Computed values

* MgO (space group No. 72): r2SCAN mean on site force constant (Mg) 208 N/m, mean on site force constant (O) 209 N/m
* Mg15Si (space group P-6m2): r2SCAN (remark: without LO-TO splitting) highest zone-center phonon 281 cm⁻¹